First-principles data

r2SCAN predicts that the neodymium iron nickel boride NdFeNi3B in P6/mmm has a ΔEf of -0.32 eV/atom.
r2SCAN0 gives strontium fluoroberyllate in I41/amd a ΔEf of -3.99 eV/atom.
PBE gives the Gd-Rh-Be compound GdRhBe in Pnma a ΔEf of -0.55 eV/atom.
r2SCAN gives Eu3BO6 in Cmc21 a ΔEf of -3.01 eV/atom.
r2SCAN+rVV10 gives YGeTe in P4/nmm a ΔEf of -1.04 eV/atom.
PBE predicts that the lanthanum ruthenium phosphide LaRu2P2 in I4/mmm has a ΔEf of -1.05 eV/atom.
r2SCAN+rVV10 gives the barium gold tin selenide BaAu2SnSe4 in I222 a ΔEf of -0.80 eV/atom.
PBE predicts that Co2FeS4 in Fd-3m (no spin) has a ΔEf of -0.42 eV/atom.
r2SCAN gives the Lu-Ag-Sn compound LuAgSn in F-43m a ΔEf of -0.52 eV/atom.
r2SCAN+rVV10 gives Li2CuAlP2 in P-4m2 a ΔEf of -0.62 eV/atom.
PBE gives Li8B7 in P-6m2 a ΔEf of -0.20 eV/atom.
r2SCAN gives the potassium copper cobalt selenide KCuCo2Se3 in Fmmm a ΔEf of -0.52 eV/atom.
r2SCAN gives the Hf-Au-Ga compound HfAuGa in P-6m2 a ΔEf of -0.57 eV/atom.
r2SCAN+rVV10 gives Rb2PtC2 in P-3m1 a ΔEf of -0.13 eV/atom.
r2SCAN predicts that Ag2MgTiS4 in C2/m has a ΔEf of -0.97 eV/atom.
r2SCAN gives Mn2NaSbTe in I41md a ΔEf of -0.56 eV/atom.
PBE gives the vanadium osmium aluminum boride V2Os5AlB2 in P4/mbm a ΔEf of -0.29 eV/atom.
rev-vdW-DF2 gives the sodium gold telluride NaAuTe in Pmma a ΔEf of -0.49 eV/atom.
r2SCAN gives sodium zinc diphosphate in P42/mnm a ΔEf of -2.33 eV/atom.
r2SCAN+U gives the copper iron chloride CuFeCl4 in C2/c a ΔEf of -0.95 eV/atom.
r2SCAN+U gives Ni(ClO2)2Cl2 in C2/m a ΔEf of -0.25 eV/atom.
r2SCAN gives FeK2O3F in P-3m1 a ΔEf of -1.79 eV/atom.
r2SCAN+rVV10 gives Tl2TeSe4 in Cmcm a ΔEf of -0.22 eV/atom.
r2SCAN gives the rubidium neptunium oxide Rb2Np3O10 in I4/mmm a ΔEf of -2.75 eV/atom.